Calculated properties

Formula  Symmetry  Case  Theory  Remark  ∫(ρ↑ − ρ↓) dV over the atom's Voronoi cell [electrons]  l = 0 projected spin population in the atom's PAW sphere [electrons]  Integrated p spin density inside the atomic PAW sphere [electrons]  d-orbital spin population in the atom's PAW sphere [electrons]
diamond cubic Si  Fd-3m  F interstitial defect complexed with a Pt substitutional (F(i)–Pt(Si)), charge 0, spin 1/2, about Cs symmetry, nucleus: Si with 4 Si at 2.33 to 2.36 Å, 3.86 Å from the atom with the most spin, mean of 2 alike  DFT-HSE06  sensitive to the k-mesh  0.023  0.003  0.009  0.001